Computed values

Within rev-vdW-DF2, CH3NH* → CH3N* + H* on Al/Cu-terminated η2-CuAl(001) (axes b < c < a) is found to have a nitrogen-hydrogen distance in the activated complex (bond being broken) of 1.69 Å, a ν‡ (magnitude of the imaginary frequency, fixed slab) of 1043 cm^-1, a net Bader charge of the adsorbate at the transition state of -1.47 e and a ZPE difference between transition state and initial state of -0.25 eV.
Within TASK on r²SCAN+rVV10 geometries, 2H-WSe2 (space group P63/mmc) doped with 2.0×10²¹ cm⁻³ antimony occupying 6.25% of the selenium sites (periodically doped bulk layered solid, neutral dopants, cell held at the pristine r2SCAN+rVV10 size and shape, no spin-orbit interaction) (remark: the same calculation in HSE06 missed its lab check; the sampled k-points may miss some valleys) is found to have a conductivity effective mass of the undoped host with an equal hole concentration in jellium of 0.873 m0 and an unscreened Drude plasma frequency of the pure host with equivalent jellium-compensated hole doping of 1.78 eV.
Within ωB97M-V/SMD//B3LYP-D4, the first intermediate in the aqueous cleavage of the Sn-O bond of SnF3-OSi(OH)3 (a cluster model of a silicate of Sn) by HF2⁻ (3 further explicit waters, etchant at 1 mol/L, a path on which the metal first binds the new group; at this point: with the bond whole and a new group other than water on the metal) is found to have a Wiberg bond index of the Sn–O bond to the leaving group of 0.50, an IAO net charge q(Sn) of the central atom of 2.11 e and a leaving O atom charge (IAO) of -1.03 e.
Rh on Mg's site in MgZnO2 (Pmc21) (an ordered alloy) was studied in r2SCAN, where its d_min(Rh–O), q = +3 equals 1.86 Å, its displacement of Rh from the lattice site in charge state +3 equals 0.37 Å, its d_min(Rh–O), q = +2 equals 1.93 Å, its displacement of Rh from the lattice site in charge state +2 equals 0.39 Å, its d_min(Rh–O), q = 0 equals 2.14 Å and its displacement of Rh from the lattice site in charge state 0 equals 0.06 Å.
the aqueous cleavage of the Si-N bond of SiF3-NHSiH3 (a cluster model of silicon nitride) by HF2⁻ (2 further explicit waters, etchant at 1 mol/L, associative path) was studied in DLPNO-CCSD(T)/CBS//B3LYP-D4 plus ωB97M-V/SMD solvation (remark: this method missed its lab check; a deeper minimum may come first, from which it would be higher; ωB97M-V's Si-N barriers are far below those from measured etch rates), where its activation free energy at 25 °C (largest rise from the reactants or any earlier minimum) equals 25.7 kJ/mol and its per-bond log10 TST rate (rate in s⁻¹) for 1 M etchant at T = 25 °C equals 8.3.
Substitutional Ti on the Mg site complexed with substitutional B on the Mg site (Ti_Mg–B_Mg) in rock-salt MgO (charge +1, spin 1, about C1 symmetry, nucleus: Ti with 6 O at 2.08 to 2.25 Å, part of the defect and with the most spin) was studied in r²SCAN on HSE06 geometries (remark: not checked against measurements), where its ⁴⁷Ti quadrupolar coupling constant equals -19.9 MHz.
Within PBEsol, HfO2 (polar orthorhombic, No. 29) doped with Ba and Mo on 6.25% and 6.25% of the cation sites respectively (unstressed, a single quasi-random Hf28Ba2Mo2O64 supercell, uniform P reversal in which polar and spacer layers trade places) (remark: the same calculation in r2SCAN+rVV10 missed its lab check; real films switch at far lower fields) is found to have an E_c,int from the path's maximum slope, forward direction of 4.7 MV/cm and an ideal coercive field from the steepest point of the switching energy profile, backward of 8.9 MV/cm.
Within PBEsol ΔSCF on r²SCAN+rVV10 geometries, a C atom (in C2H4; bonded to 2 H and C, and to 3 W of the surface) of the adsorbed product of the step Et* → CH2=CH2* + H* (earlier: Et is adsorbed alone) on pristine tungsten (110) substrate (adsorbed at a surface density of 0.88 × 10¹⁴ per cm²) (remark: its lab check passed, but had no case like this; the product may have lower forms) is found to have an E_B(C 1s) (E_F = 0, calibrated to one experimental line) of 284.75 eV.
the water-mediated scission of the Si–O bond in the silicon model cluster SiH2(SiH3)–OH in the aqueous phase (pure water, 3 explicit water molecules added, via the associative pathway) was studied in ωB97M-V/SMD//B3LYP-D4 (remark: this method missed its lab check), where its free energy of the pre-reaction complex with respect to the isolated reactants at 25 °C equals 17.0 kJ/mol, its ΔG(separated reactants → intermediate adduct) at 25 °C equals 95.7 kJ/mol and its relative Gibbs energy of the post-reaction complex (25 °C, separated reactants as zero) equals 15.5 kJ/mol.
Within LAK on r²SCAN geometries, an H atom (neighbours Zn at 1.72 Å (which has 4 O), In at 1.93 Å (3 O); nearest O at 2.43 and 2.47 Å) at an O vacancy holding one H (charge 0; as H on metal; the missing O was bonded to 2 In, 1 Ga and 1 Zn; nearest metals In at 2.0 Å, Zn at 2.2 Å, Ga at 2.4 Å, In at 2.9 Å and Ga at 3.5 Å) in amorphous multicomponent oxide with In, Ga and Zn cations in a mole ratio of 2:3:1 (remark: not checked against measurements; a learned potential made the glass; it may ionize in a larger cell; this form is never the stable one in HSE06) is found to have a ¹H a_iso of 105 MHz, a principal hyperfine parameter A_ii of ¹H (smallest in magnitude) of 103 MHz, a principal ¹H hyperfine coupling constant of intermediate magnitude of 104 MHz and a ¹H hyperfine coupling tensor principal component (largest in magnitude) of 109 MHz.
Within PBEsol ΔSCF on r²SCAN+rVV10 geometries, a Cl atom (in Cl3Hf; bonded to Hf; Cl-Hf 2.33 Å; one of 2 alike) of the adsorbed product of the step HfCl4 → HfCl3* + Cl* on clean InAs(110) surface (adsorbed at a surface density of 0.64 × 10¹⁴ per cm²) (remark: its lab check passed, but had no case like this; the product may have lower forms) is found to have an E_B(Cl 2p3/2) (adsorbate-free surface E_vac = 0, calibrated to one experimental line) of 204.57 eV.
A Ga vacancy defect (Vac_Ga) in zinc-blende GaP (net magnetization 1 μB (q = -2), 0 μB (q = -3)) was studied in HISS (remark: from an extrapolated curve; such barriers missed their lab check, and real ones can be far lower), where its classical barrier for electron capture at charge state -2 (configuration-coordinate diagram) equals 0.46 eV and its E_b,p (classical, CC diagram, q = -3 before capture) equals 1.37 eV.
Within r²SCAN+rVV10, a Xe atom (in FXe; bonded to F, and to O of the surface) of reacted XeF2 (split into FXe (on O) and F (on Zn)) on fluorinated wurtzite ZnO(10-10), with 11.9 F per nm² (coverage 0.75 per nm²) (remark: the surface is metastable, as it has a lower form; other products may be lower) is found to have a Xe-F bond distance of 1.99 Å, a d(Xe–O_surf) of 2.15 Å and a height along the surface normal, measured from the adsorbate-free slab's topmost heavy atom of 0.6 Å.
Within LAK ΔSCF on r²SCAN geometries, a Hf atom (bonded to 4 O at 2.02 to 2.22 Å and 1 Ti at 3.09 Å; 1.8 Å from the defect's centre; 2.5 Å into the monoclinic HfO2(001) from the electrode's outer plane) at an O vacancy (0.9 Å outside the electrode's outer plane) in a stack of monoclinic HfO2(001) slab contacted on both sides by TiN(111) (remark: atoms' shifts narrowly missed their lab check; one small model of the interface; the oxide's binding energies are probably too high) is found to have an offset of the solid's Fermi-referenced Hf 4f binding energy from the vacuum-referenced Hf 4f ionization energy of gaseous HfF4 of -9.32 eV.
Al(CH3)3 on the (10-15) face of ruthenium precovered by N,N′-dimethylacetamidinate at 2.4 per nm² (1.69 nm² cell, Me-amd: N,N'-dimethylacetamidinate) was studied in r²SCAN+rVV10//rev-vdW-DF2 (remark: the same calculation in rev-vdW-DF2 missed its lab check on clean surfaces; an adsorbed state may be short-lived; it may split as it lands; the clean surface was searched harder than the layer; the clean surface's cell may differ in width), where its ΔE_ads relative to the clean surface (positive = weaker adsorption) equals 0.60 eV.
Within r²SCAN with HSE06 band edges, substitutional Ir on the La site (Ir_La) in hexagonal La2O3 (No. 164) (under the most favourable growth conditions for the dopant, Δμ_Ir = 0 eV and Δμ_La = -6.75 eV relative to the elemental phases) (remark: not checked against measurements) is found to have a formation energy in the -2 charge state with the Fermi level at the valence band maximum of 7.73 eV, a formation energy in the -3 charge state with the Fermi level at the valence band maximum of 12.09 eV and a formation energy with the Fermi level at midgap of 1.98 eV.
Within DD-PBE0 on HSE06 geometries, C on O's site next to Ca on Ga's site in β-Ga2O3 (C2/m) (charge 0, spin 1/2, on the O site with 3 Ga at a mean 1.91 Å and the Ga site with 6 O at a mean 2.00 Å, about C1 symmetry, nucleus: Ga with 6 O at 1.90 to 2.08 Å, 4.45 Å from the atom with the most spin) (remark: the isotropic part lacks core polarization) is found to have a Fermi contact term for ⁶⁹Ga of 20.0 MHz and a ⁶⁹Ga anisotropic hyperfine parameter b (A∥ = a + 2b) of 1.30 MHz.
Within r²SCAN with HSE06 band edges, interstitial Pt in zinc-blende ZnSe (F-43m) (remark: a lower state may be missing; a further charge may be stable; a charge may not be stable) is found to have a highest stable defect charge state of 2 e.
Within rev-vdW-DF2, TiF4/Al3Ti(110) (Al termination, CH3CH(CH2)CH3 precoverage 3.6 nm⁻²) (supercell area of 1.4 nm²) (remark: this method missed its lab check on clean surfaces) is found to have a chemisorption or physisorption energy (negative if bound) of -1.45 eV and a ΔE_ads relative to the clean surface (positive = weaker adsorption) of 0.89 eV.
An In atom (neighbours O at 2.12, 2.18, 2.19, 2.24 and 2.37 Å; H at 1.79 Å; nearest metal In at 3.20 Å; 1.79 Å from the defect) at an O vacancy holding one H (charge -1; as H on metal; the missing O was bonded to 2 In and 1 Ga; nearest metals Ga at 1.6 Å, In at 1.9 Å, In at 2.4 Å, In at 3.1 Å and Ga at 3.1 Å) in amorphous InGaO_x (In/Ga = 2/1) was studied in r²SCAN ΔSCF (remark: not checked against measurements; a learned potential made the glass; metals trap two of the electrons, and in HSE06 such forms are almost never as stable as charge +1; without the cell's charged background, about 0.2 eV higher per unit of positive charge), where its ΔBE(In 3d) relative to the In mean in the defect-free film equals -0.08 eV.
Within rev-vdW-DF2, SiCl2I2* → SiClI2* + Cl* on Si-terminated HfSi(210) (b < c < a) (remark: this method missed its lab check; it probably has a faster way to split) is found to have an E_TS relative to the gas-phase reactant of -2.17 eV.
Within rev-vdW-DF2, Hf(NH2)F2 on Hf/N-terminated HfN(100) is found to have a net Bader charge of the adsorbate of -0.56 e, a Δφ on adsorption at 1.03 nm² per adsorbate of 1.18 eV and a highest harmonic vibrational frequency of the adsorbate of 3397 cm^-1.
one B atom on free-standing monolayer h-BN with a 21.8° tilt boundary of pentagons and heptagons, with B-B bonds (at the saddle point for crossing the sheet, with one of the relaxed defect's two inequivalent sides defined as upper) was studied in HSE06-D3(BJ) on r²SCAN+rVV10 geometries (remark: bonds of the sheet break open; the top is no saddle, but the path's highest minimum; changing places with one of the sheet's atoms may be far easier), where its total magnetic moment equals 1 μ_B.
Within r2SCAN, hydrogen interstitial defect in amorphous In-Sn-Zn oxide of metal composition In:Sn:Zn = 4:1:1 (H bound to a pair of In atoms at distances of 1.82 and 1.95 Å, q = -1, no O closer to H than the one at 2.67 Å) (remark: a learned potential made the glass; this method's wavenumbers just missed their lab check) is found to have a wavenumber of the stiffest harmonic H mode of 1586 cm^-1 and a net charge on H by Bader partitioning of -0.43 e.
diffusion of W along the Mo(110)–TiN(111) coincidence boundary, TiN being Ti-terminated (14:13 coincidence cell, rotation angle 0.8°, TiN strained by 0.2% and -2.7%) was studied in RPBE (remark: the same calculation in r2SCAN missed its lab check; an idealized interface), where its energy of W in the substitutional position above its ground-state configuration there equals 0.00 eV and its energy of the W_Mo–v_Mo pair above the most favourable W configuration there equals 2.68 eV.
Substitutional Nb on the Hf site complexed with substitutional Mg on the Hf site (Nb_Hf–Mg_Hf) in monoclinic HfO2 (No. 14) (charge 0, spin 1/2, about C1 symmetry, nucleus: O with 3 Hf at 2.03 to 2.16 Å, 2.88 Å from the atom with the most spin) was studied in r²SCAN on HSE06 geometries (remark: this charge is never the stable one; in a test radical the isotropic part was over 25% off the all-electron value), where its isotropic hyperfine interaction with the oxygen-17 nucleus equals -6.40 MHz and its anisotropic ¹⁷O hyperfine coupling constant b (A∥ = a + 2b) equals -6.50 MHz.
Within r2SCAN, Ir interstitial in a-SiOCN with 11% H (charge q = +2, E_F − E_VBM = E_g/2, mean of the per-cell minimum-energy sites) (remark: not checked against measurements; the glass is a bond-switching model) is found to have a solution energy with respect to elemental bulk Ir of 6.38 eV and a solution energy (atomic Ir reference) of -0.73 eV.
Within r2SCAN, Ga on Hf's site near the interface of amorphous HfO2 on amorphous In3GaZn2O8 (0.1 Å into the amorphous In3GaZn2O8 from interface 1, at a site bonded to 6 O) (remark: one site in one model; involves a charge at which the stack's own anions bond to each other; the same calculation in HSE06 missed its lab check) is found to have an effective correlation energy U for defect charge q = 0 of -0.36 eV.
a V_O–2H complex near the Si4O5N2/Si(001) interface (at a depth of 1.5 Å in amorphous Si4O5N2 from interface 1) was studied in HSE06 (remark: one site in one model; the passivant doesn't stay bonded at the defect), where its total spin moment in charge state +2 equals 0.00 μ_B.
a perovskite BaZrO3 supercell of 8 formula units with 1 Zr replaced by Sc and 1 H added interstitially (Pm-symmetry configuration, lowest in energy of those found, stress σ = 0, pseudocubic directions with c ≥ b ≥ a) was studied in r²SCAN+rVV10 (remark: not checked against measurements; includes local shifts around the defects), where its polar displacement parallel to a averaged over zirconium sites equals 0.001 Å, its mean polar displacement Δ_Zr along b equals 0.021 Å, its avg. Zr polar shift ∥ c equals 0.000 Å and its ionic polarisation (point-charge model, formal valences) equals 0.7 μC cm⁻².
Within r²SCAN+rVV10, the reaction Si-O + HF → Si-F + H-O of one molecule with one Si-O bond in Y2Si2O7 in the amorphous state (at one typical 1.67 Å bond of the attacked SiO4 unit, leaving O shared by 2 Si with a bond angle of 123°, molecule adjacent prior to reaction) (remark: a learned potential made the glass) is found to have a Bader charge on the attacked Si atom of 3.22 e, a Bader charge of the leaving oxygen of -1.65 e, a Bader charge on the F atom of the molecule of -0.82 e and a transferred-H Bader charge of 0.73 e.
fluorine adatom on Si-terminated Mo3Si(110) bearing 14.8 preadsorbed fluorine atoms per square nanometre (supercell area of 1.35 nm²) was studied in optB88-vdW//rev-vdW-DF2 (remark: the same calculation in rev-vdW-DF2 missed its lab check on clean surfaces; the surface itself rearranges; the layer has a lower arrangement that the search missed; may include a further rebuilding of the surface), where its chemisorption or physisorption energy (negative if bound) equals -4.68 eV.